Calculated properties

amorphous HfO2 surface with an OH density of 6.7 nm⁻², trimethylgallium adsorbed on a full inhibitor layer of aniline (bound by aniline + OH* → C6H6N* + H2O; 4.2 per nm²), less one molecule per cell,, 1.19 nm² cell | rev-vdW-DF2//r²SCAN+rVV10 (remark: not checked against measurements; one patch of a glass that a learned potential made) | molecular adsorption energy (negative if bound): -0.56 eV
pristine (100) surface of TiN, GaCl3 adsorbed on a full inhibitor layer of aniline (bound by aniline → C6H6N* + ½ H2; 4.5 per nm²), less one molecule per cell,, 1.78 nm² cell | r²SCAN+rVV10 (remark: not checked against measurements) | molecular adsorption energy (negative if bound): -1.79 eV
bare copper(110), bis(ethylcyclopentadienyl)ruthenium adsorbed on a full inhibitor layer of (dimethylamino)trimethylsilane (bound by SiMe3(NMe2) → SiC5H14N* + ½ H2; 1.9 per nm²), 1.08 nm² cell | rev-vdW-DF2//r²SCAN+rVV10 (remark: not checked against measurements) | molecular adsorption energy (negative if bound): -0.70 eV
dehydrated surface of amorphous SiO2 bearing strained, exposed Si centers and 1.4 free OH groups per square nanometer, tricarbonyl(trimethylenemethane)ruthenium adsorbed on a full inhibitor layer of (dimethylamino)trimethylsilane (bound by SiMe3(NMe2) → SiC3H9* + C2H6N*; 0.7 per nm²), 1.45 nm² cell | r²SCAN+rVV10 (remark: not checked against measurements; one patch of a glass that a learned potential made; the slab has a lower form) | molecular adsorption energy (negative if bound): -0.75 eV
bare tungsten(110), tetrakis(dimethylamido)hafnium adsorbed on a full inhibitor layer of phenol (bound by phenol → C6H5O* + ½ H2; 2.7 per nm²), 1.48 nm² cell | rev-vdW-DF2//r²SCAN+rVV10 (remark: not checked against measurements) | molecular adsorption energy (negative if bound): -0.85 eV
bare ruthenium(0001), dimethylbis(methylcyclopentadienyl)hafnium adsorbed on a full inhibitor layer of butanethiol (bound by BuSH → C4H9S* + ½ H2; 5.7 per nm²), less one molecule per cell,, 1.57 nm² cell | rev-vdW-DF2//r²SCAN+rVV10 (remark: not checked against measurements) | molecular adsorption energy (negative if bound): -0.63 eV